Simulation summary

When O vacancy with added H near the amorphous ZrO2/amorphous Al2O3 interface (0.1 Å into the amorphous Al2O3 from interface 1) is calculated with HISS (remark: one site in one model; a metastable level in HSE06; the glass itself may hold the carrier; the passivant doesn't stay bonded at the defect; a nearby site is lower; a lower state of another sort isn't counted; includes a wider rearrangement of the stack; the same calculation in HSE06 missed its lab check), the transition level above valence band of amorphous ZrO2 (+3/+2) is 5.50 eV.